First-principles data

## monoclinic hafnium oxide, pair made of a F substitutional on O and an In substitutional on Hf, net charge -2, at the O lattice position having 3 Hf atoms 2.04 to 2.14 Å away
r²SCAN results
remark: such values missed their lab check, which had only other elements; the frozen core may make Hf's shifts 10 to 20% too large
Hf 4f binding energy shift from the defect-free crystal in the initial-state approximation, for one atom 2.2 Å from the defect centre (lower value of 2 site types at this distance): -0.22 eV
initial-state Hf 4f core-level shift (CLS, binding-energy scale) from pristine bulk for one atom in the shell 2.2 Å from the defect center, higher in value of the shell's 2 site classes: -0.13 eV
initial-state Hf 4f core-level shift ΔEB with respect to the perfect crystal for the atom at 3.3 Å from the defect centre: -0.20 eV
initial-state Hf 4f core-level shift ΔEB with respect to the perfect crystal for the atom at 4.4 Å from the defect centre: -0.52 eV